DFT results

monoclinic HfO2, carbon at the oxygen position neighboring lutetium at the hafnium position (CO–LuHf), charge 0, spin 1/2, on the O site with 3 Hf at a mean 2.08 Å, about C1 symmetry, nucleus: Lu with 6 O at 2.15 to 2.33 Å, part of the defect, 2.86 Å from the atom with the most spin | HSE06 | net spin on the atom (in its Voronoi cell) 0.001 electrons | net f spin on the atom (in its PAW sphere) 0.001 electrons
4H-SiC, beryllium at the silicon position neighboring chlorine at the carbon position (BeSi–ClC), 4H polytype, charge 0, spin 1/2, on the hexagonal site of C and the quasi-cubic site of Si, about C1 symmetry, nucleus: C with 4 Si at 1.83 to 1.90 Å, 1.83 Å from the atom with the most spin, the higher in isotropic coupling's size of 2 such | r²SCAN on HSE06 geometries | net spin on the atom (in its Voronoi cell) 0.030 electrons